Calculated properties

| crystal | symmetry | method | remark | formation energy [eV per atom] | lab value |
|---|---|---|---|---|---|
| ordered WGe₀.₅Si₁.₅ | Imma, no. 74 | PBE | - | -0.21 | - |
| Pd1 S4 Se2 Ta2 | Cm, no. 8 | r2SCAN+rVV10 | doubtful: it includes the strain energy of another functional's geometry | -0.94 | - |
| TiBr3 | R-3 | MACE-MPA-0 (machine-learned potential) | doubtful: it includes the strain energy of another functional's geometry | -1.39 | formation enthalpy -131.5 kcal/mol, or -1.426 eV/atom (BiI3 type, 298 K) |
| cobalt iron nickel phosphide (Co₃Fe₂NiP₄) | Pmm2, no. 25 | r2SCAN | doubtful: it includes the strain energy of another functional's geometry | -0.37 | - |
| Cd4SO3 | Pm-3m | MACE-MPA-0 (machine-learned potential) | - | -0.88 | - |
| As1 S2 Sb2 | C2/m, no. 12 | PET-OMAD-S (machine-learned potential) | - | -0.19 | - |
| C1 Hf4 P4 | I4/mmm, no. 139 | PET-OMat-S+D3(BJ) (machine-learned potential) | - | -0.48 | - |
| sodium thioarsenate (Na₃AsS₄) | P4̄2₁c, no. 114 | PBEsol | - | -0.77 | - |
| Nb1 O5 Sb1 | Cc, no. 9 | PBE | - | -2.00 | - |
| MgZn3Te4 | I-42m | PBEsol | - | -0.49 | - |
| Bi1 Sb1 Se2 Te1 | R3m, no. 160 | PET-OMat-S+D3(BJ) (machine-learned potential) | - | -0.30 | - |
| strontium zirconium tin oxide (Sr₂ZrSnO₆) | I4/m, no. 87 | MACE-MPA-0 (machine-learned potential) | - | -2.90 | - |